Simulation summary

r²SCAN on HSE06 geometries predicts that an Ag substitutional (Ag_C) in C (Fd-3m) (charge -1, spin 1, about C3v symmetry, nucleus: Ag with 12 C at 1.89 to 2.57 Å, part of the defect and with the most spin) (remark: transition-metal guests' couplings missed their lab check; the orbital term is left out, and may be large) has an axial ¹⁰⁷Ag hyperfine coupling b (A∥ = a + 2b) of 17.6 MHz. PBEsol on HSE06 geometries predicts that substitutional Ag on the Si site (Ag_Si) in β-SiC (3C polytype, charge -2, spin 1/2, about C3v symmetry, nucleus: Ag with 4 C at 2.15 to 2.16 Å, part of the defect, 2.16 Å from the atom with the most spin) (remark: transition-metal guests' couplings missed their lab check; a mean over unlike nuclei or directions; the orbital term is left out, and may be large) has an axial ¹⁰⁷Ag hyperfine coupling b (A∥ = a + 2b) of -17.8 MHz.